When cleavage on the (001) plane of ZrO2 in P42/nmc (tetragonal structure, cut between atomic planes 0.56 Å apart, with O outermost on both sides) is calculated with r²SCAN (remark: not checked against measurements), the relaxed work of separation W_sep in the 1×1 surface cell (both surfaces combined) is 2.78 J m⁻², the unrelaxed work of separation (both surfaces combined) is 3.11 J m⁻², the theoretical cohesive strength for rigid-block separation is 24.6 GPa, the separation δ at maximum traction is 0.45 angstrom and the rigid separation energy per cut bond is 0.63 eV.
We ran rev-vdW-DF2 on an ordered monolayer of the amine C6H7N (R-NH2 → RNH2*, R = phenyl) on clean AlN(10-10) surface (remark: this kind of calculation missed its lab check; at one density or more, protons moved, so the layer isn't quite the equation's product) and found that its grafting density giving the lowest per-molecule energy (of 2.59, 3.24 and 4.32) is 3.24 molecules/nm².
When Ru substituting for Co at the Σ3 (112)[1-10] symmetric tilt grain boundary of fluorite CoSi2 (0.96 solute atoms/nm²) is calculated with PBEsol + Landauer transport (remark: the same calculation in r2SCAN missed its lab check on pure metals' clean boundaries; may not be converged), the impurity-induced excess boundary resistance (resistance × area) is 0.11 fΩ m², the resistance–area product (RA) is 1.71 fΩ m², the mean electron reflectivity is 58.3 % and the G/A (Landauer) is 0.3409 ×10¹⁵ S/m².
We ran r2SCAN on PBEsol geometries on randomly distributed substitutional V on Ti sites in TiSi2 in No. 70 (defect-to-lattice-site ratio 2.9:100, corresponding to 9% of the titanium positions) and found that its g(EF), electronic density of states per atom at the Fermi level is 0.33 states/(eV atom).
When Si-C bond oxidation of Si(OH)F2-CH2SiH3 (cluster model for SiC or SiCO) by aqueous HO2⁻ (1 M etchant, +3 explicit H2O, multi-step oxidation) is calculated with ωB97M-V/C-PCM//B3LYP-D4 (remark: this method missed its lab check; the change with temperature is unreliable; B3LYP-D4 and ωB97M-V disagree, so the saddle may be misplaced; probably too high, as this functional overestimates saddles with a long O-O bond), the log10 of the reaction rate per bond in 1/s from the Eyring equation at 80 °C with 1 M etchant is -4.4.
We ran DD-r2SCAN on the Al_Si–V_C center in 4H-SiC in No. 186 (C at the h site, Si at the k site, total moment 0 μB for q = +1 and 1 μB for q = 0, metastable geometry for q = +1) (remark: from an extrapolated curve; such barriers missed their lab check, and real ones can be far lower) and found that its classical electron capture barrier at charge +1 from the configuration coordinate diagram is 0.70 eV.
When W(s) formation from W(C6H6)2(g) and 12 HCOOH(g) with 24 CO(g) and 18 H2(g) as by-products is calculated with CCSD(T) with measured sublimation enthalpies, the heat of reaction at 298 K (ΔH) is 14.96 eV.
When a layer of atomic fluorine on the (111) surface of platinum (θ_F = 4.2 atoms/nm²) is calculated with r2SCAN+rVV10 on rescaled rev-vdW-DF2 geometries (remark: the same calculation in rev-vdW-DF2 missed its lab check on pure metals), the ⟨E_ads⟩ per F, reference HF(g) − ½ H2(g), negative if exothermic is 0.68 eV.